{"compound": "Si", "space_group": "Fd-3m", "system": "Si-site Mg at a perfect (undissociated) screw dislocation, Burgers vector 1/2⟨110⟩, line along ⟨110⟩, core structure: glide set, reconstructed with a double period, one defect per 15.4 Å of line", "method": "HSE06 on r2SCAN geometries", "remark": "the same calculation in r2SCAN missed its lab check", "binding energy to the dislocation (positive if they attract, Fermi level at mid-gap, charge 0 at the core and -1 in the bulk) [eV]": 1.38, "binding energy to the dislocation (positive if they attract, charge 0) [eV]": 1.51, "binding energy to the dislocation (positive if they attract, charge -1) [eV]": 1.17}
{"compound": "SiC", "space_group": "P63mc", "system": "C_i at the C-terminated core of the 90° Shockley partial of a basal-plane dislocation, 4H polytype, Burgers vector 1/3⟨1-100⟩, line along ⟨11-20⟩, glide plane (0001), core structure: glide set, with the single-period reconstruction, one defect per 12.3 Å of line", "method": "r²SCAN", "remark": "this method missed its lab check in Si; may include the metastable core's own relaxation", "binding energy to the dislocation (positive if they attract, charge 0) [eV]": 5.56, "binding energy to the dislocation (positive if they attract, charge +2) [eV]": 4.76, "binding energy to the dislocation (positive if they attract, charge +1) [eV]": 4.93, "binding energy to the dislocation (positive if they attract, charge -1) [eV]": 5.96}
{"compound": "GaAs", "space_group": "F-43m", "system": "substitutional Sn on the Ga site at the As-core undissociated 60° dislocation, Burgers vector 1/2⟨110⟩, line along ⟨110⟩, glide plane (111), core structure: glide set, with a 5/7 ring and a single period, one defect per 16.0 Å of line", "method": "r²SCAN", "remark": "this method missed its lab check in Si; includes the potential of a charged line, which depends on the cell", "binding energy to the dislocation (positive if they attract, charge +1) [eV]": 0.29}
{"compound": "Ge", "space_group": "Fd-3m", "system": "Ge-site S at a perfect (undissociated) screw dislocation, Burgers vector 1/2⟨110⟩, line along ⟨110⟩, core structure: glide set, reconstructed with a double period, one defect per 16.1 Å of line", "method": "r²SCAN", "remark": "this method missed its lab check in Si; the clean core has a lower form, which was corrected for", "binding energy to the dislocation (positive if they attract, charge 0) [eV]": 1.69}